Computed values

Within rev-vdW-DF2, solid Fe(C7H9O)(C5H5) (C7H9O has SMILES CC(O)c1cc[cH-]c1) (molecular crystal, space group I41cd, 8 formula units per primitive cell) is found to have an average Fe-C bond distance of 2.037 Å, a shortest intermolecular O···H distance of 1.64 Å, a shortest intermolecular C···H distance of 2.56 Å and a shortest intermolecular d(O···O) of 2.65 Å.